Simulation summary

When PdSc<sub>2</sub>Se (space group No. 63) is calculated with DFT-r2SCAN, the average QTAIM atomic volume of Sc is 11.4 Å³, the average QTAIM atomic volume of Pd is 27.5 Å³ and the average QTAIM atomic volume of Se is 28.4 Å³. When SrCa5S6 (space group C2/m) is calculated with DFT-r2SCAN, the effective mass of electrons is 0.43 m0.